crystal; space group; functional; c44 [GPa]; polycrystalline Poisson's ratio ν (Hill average); longitudinal wave speed c_L in a polycrystal [km s⁻¹]; polycrystalline transverse sound velocity [km s⁻¹]; Debye temperature from elastic wave velocities [K]
Pt2RuSc3; P4/mmm; PET-OMAD-S (machine-learned potential); 60.13; 0.327; 4.549; 2.307; 301.1
BiGaCsH; P3m1; DFT (LDA); 17.70; 0.262; 2.822; 1.602; 175.1